First-principles data

Task: estimate the r2SCAN result for CaAg6Ge2 [P4/mmm, No. 123] (-2% (001) biaxial strain) (remark: doubtful: the k-mesh, or the interpolation on it, may be too coarse).
Answer: shortest Ag–neighbor distance in the first coordination shell 2.619 Å

Q: What does HSE06 give for AgInSe2 [P4_2/m, No. 84] (+0.5% strain applied along the [100] axis)?
A: The calculated E_g^dir is 3.559 eV, the hole eff. mass (directional harmonic avg.) is 1.061 m₀, the strain energy E_s is 0.008 meV/atom and the axial stress under uniaxial loading (tensile positive) is 0.028 GPa.
In the lab, unstrained AgInSe2 (chalcopyrite, I-42d) shows a band gap of 1.24 eV.

Q: What does r2SCAN give for PdNb2Te6 [C2/m, No. 12] (-4.5% strain applied along the [010] axis)?
A: The density of electronic states g(E) within roughly 0.2 eV on either side of the Fermi level is 0.207 states/eV per atom.

Task: estimate the HISS result for HgCr2O4 [I4_1/amd, No. 141].
Answer: calculated energy band gap 3.88 eV